{"formula": "CaGa2Al", "sg": "Pnma", "case": "(001) surface, 16.7 Å film", "xc": "HSE", "vacuum work function [eV]": 3.75}
{"formula": "TiBi2", "sg": "Fddd", "case": "(010) surface, 7.6 Å film", "xc": "GGA-PBEsol", "vacuum work function [eV]": 4.06}
{"formula": "AuIn", "sg": "No. 63", "case": "(001) face, 6.4-Å-thick slab", "xc": "HSE", "vacuum work function [eV]": 4.24}
{"formula": "VSn2", "sg": "No. 181", "case": "(0001) face, 12.1-Å-thick slab", "xc": "GGA-PBEsol", "remark": "doubtful", "vacuum work function [eV]": 4.21}
{"formula": "inverse Heusler Fe2NiGa", "case": "(110) face, 6.0-Å-thick slab", "xc": "HSE", "vacuum work function [eV]": 4.70}
{"formula": "YPd2Sb", "sg": "No. 194", "case": "(10-10) face, 11.7-Å-thick slab", "xc": "HSE", "vacuum work function [eV]": 3.49}
{"formula": "V3Ir", "sg": "Fm-3m", "case": "(110) surface, 4.2 Å film", "xc": "r²SCAN+rVV10", "vacuum work function [eV]": 4.74}
{"formula": "ZrRuAl", "sg": "No. 189", "case": "(10-10) face, 21.0-Å-thick slab", "xc": "MS-B86bl", "vacuum work function [eV]": 3.78}
{"formula": "Ta3W2Ru", "sg": "No. 123", "case": "(110) face, 4.5-Å-thick slab", "xc": "r²SCAN+SOC", "vacuum work function [eV]": 4.55}
{"formula": "Mg5Sn2", "sg": "No. 72", "case": "(010) face, 14.1-Å-thick slab", "xc": "GGA-PBEsol", "vacuum work function [eV]": 3.70}
{"formula": "Zr2PbC", "sg": "P63/mmc", "case": "(11-20) surface, 6.7 Å film", "xc": "HSE", "vacuum work function [eV]": 3.26}
{"formula": "LaPdAuGe2", "sg": "No. 129", "case": "(100) face, 4.4-Å-thick slab", "xc": "vdW-DF-cx", "vacuum work function [eV]": 4.05}
{"formula": "Sc3Hf2N4", "sg": "No. 12", "case": "(001) face, 6.7-Å-thick slab", "xc": "r²SCAN", "vacuum work function [eV]": 3.72}
{"formula": "NiSi", "case": "(001)-cut slab, thickness ~11 Å, Ir replacing the outermost Ni atoms", "xc": "LDA", "vacuum work function [eV]": 4.89}
{"formula": "HfAlC2", "sg": "No. 123", "case": "(110) face, 9.0-Å-thick slab", "xc": "HISS", "vacuum work function [eV]": 4.65}
{"formula": "Ta2NbGe2", "sg": "No. 127", "case": "(100) face, 6.8-Å-thick slab", "xc": "r²SCAN", "vacuum work function [eV]": 4.48}
{"formula": "TaSnPtS6", "sg": "Cm", "case": "sheet, 1 layer", "xc": "r²SCAN+rVV10", "remark": "doubtful", "vacuum work function [eV]": 5.33}
{"formula": "Sr2InSn", "sg": "No. 11", "case": "(100) face, 18.7-Å-thick slab", "xc": "r²SCAN", "vacuum work function [eV]": 3.03}
{"formula": "RuNi2Cu2", "sg": "No. 166", "case": "(0001) face, 10.2-Å-thick slab", "xc": "WC", "vacuum work function [eV]": 4.72}
{"formula": "Hf2TaSSe5", "sg": "No. 8", "case": "nanosheet, N = 2 layers", "xc": "r²SCAN+D3(BJ)", "remark": "doubtful", "vacuum work function [eV]": 5.02}
{"formula": "Zr2AgIn", "sg": "No. 123", "case": "(110) face, 6.6-Å-thick slab", "xc": "r²SCAN", "vacuum work function [eV]": 3.89}
{"formula": "Pt2PdSn6", "sg": "P-3m1", "case": "(10-10) surface, 15.7 Å film", "xc": "LDA", "vacuum work function [eV]": 4.60}
{"formula": "La3Rh2CuIn3", "sg": "No. 189", "case": "(10-10) face, 6.5-Å-thick slab", "xc": "HSEsol", "vacuum work function [eV]": 2.73}
{"formula": "NiIn3", "sg": "No. 136", "case": "(100) face, 6.8-Å-thick slab", "xc": "HSEsol", "vacuum work function [eV]": 4.19}